Simulation summary

Mn$_2$Ge$_4$SeTe$_5$ (C2/m) by PBEsol (remark: not the ground state) → density 6.483 g/cm³, mean distance to the nearest neighbour 2.814 Å, lattice constant a 13.50 Å, lattice constant b 4.084 Å, lattice constant c 11.48 Å, β of the conventional cell 115.3 °
Sc$_2$MnTeO$_8$ (Cmmm), magnetic moments reversed on every other (110) plane by r²SCAN → density 4.919 g/cm³, mean distance to the nearest neighbour 1.926 Å
Na$_2$O$_8$IBr (I$\bar{4}$m2) by r²SCAN → density 3.406 g/cm³, mean distance to the nearest neighbour 1.808 Å, lattice constant a 5.756 Å, lattice constant c 11.21 Å, mean distance from the Na site to its first shell of neighbours 2.858 Å
Ag$_2$Cu$_4$Au$_3$Sn$_3$ (P3m1) by PBEsol → density 11.72 g/cm³, mean distance to the nearest neighbour 2.686 Å, lattice constant a 4.568 Å, lattice constant c 11.11 Å, mean distance from the Au site to its 14 nearest neighbours 3.008 Å
Hf$_4$NiGaN$_2$ (P$\bar{6}$m2) by r²SCAN → density 12.26 g/cm³, mean distance to the nearest neighbour 2.373 Å, lattice constant a 3.189 Å, lattice constant c 13.39 Å, mean distance from the Hf site to its 3 nearest neighbours 2.246 Å
In2Al5P3Bi4 (R3m) by r²SCAN → density 5.417 g/cm³, mean distance to the nearest neighbour 2.569 Å, lattice constant a 4.297 Å, lattice constant c 74.40 Å, mean distance from the Bi site to its 4 nearest neighbours 2.730 Å
ZrV3Rh12 (Im-3m) by r²SCAN → density 11.02 g/cm³, mean distance to the nearest neighbour 2.653 Å, lattice constant a 7.639 Å, mean distance from the Zr site to its 12 nearest neighbours 2.756 Å
Cs$_2$MoI$_6$ (P$\bar{3}$m1) by PBEsol → density 5.209 g/cm³, mean distance to the nearest neighbour 3.004 Å, lattice constant a 7.918 Å, lattice constant c 6.594 Å, mean distance from the Mo site to its 6 nearest neighbours 2.742 Å
C6H14AgN4O12 (P-1) by r2SCAN+D3(BJ) → density 2.189 g/cm³, mean distance to the nearest neighbour 1.119 Å, lattice constant a 5.221 Å, lattice constant b 6.753 Å, lattice constant c 10.32 Å, mean distance from the Ag site to its 4 nearest neighbours 2.168 Å
La$_4$Co$_2$Cu (R$\bar{3}$m) by r²SCAN → density 7.048 g/cm³, mean distance to the nearest neighbour 2.585 Å, lattice constant a 5.260 Å, lattice constant c 21.74 Å, mean distance from the La site to its first shell of neighbours 3.307 Å
VPt$_2$S$_2$Se$_4$ (P$\bar{3}$m1), magnetic moments reversed on every other (10$\bar{1}$0) plane by r2SCAN+D3(BJ) → density 7.616 g/cm³, mean distance to the nearest neighbour 2.469 Å
Li$_2$ThBi$_2$ (P$\bar{3}$m1) by HSE06 → density 7.825 g/cm³, mean distance to the nearest neighbour 2.930 Å, lattice constant a 4.629 Å, lattice constant c 7.591 Å, mean distance from the Bi site to its 7 nearest neighbours 3.030 Å
PbWS$_2$Se$_2$ (P$\bar{3}$m1) by r2SCAN+rVV10 → density 7.535 g/cm³, mean distance to the nearest neighbour 2.610 Å, lattice constant a 3.596 Å, lattice constant c 12.06 Å, mean distance from the Pb site to its 6 nearest neighbours 2.636 Å
Fr$_3$RbCu$_4$ (Pmmm) by r²SCAN → density 5.229 g/cm³, mean distance to the nearest neighbour 3.691 Å, lattice constant a 4.306 Å, lattice constant b 6.105 Å, lattice constant c 12.19 Å, mean distance from the Cu site to its first shell of neighbours 3.891 Å
HgSb$_2$ (P$\bar{3}$m1) by r²SCAN → density 8.229 g/cm³, mean distance to the nearest neighbour 3.029 Å, lattice constant a 4.261 Å, lattice constant c 5.700 Å, mean distance from the Hg site to its 6 nearest neighbours 3.195 Å
Cr$_5$Ni$_3$ (Cmmm) by PBEsol → density 8.368 g/cm³, mean distance to the nearest neighbour 2.428 Å, lattice constant a 6.911 Å, lattice constant b 7.298 Å, lattice constant c 3.432 Å, mean distance from the Ni site to its 14 nearest neighbours 2.613 Å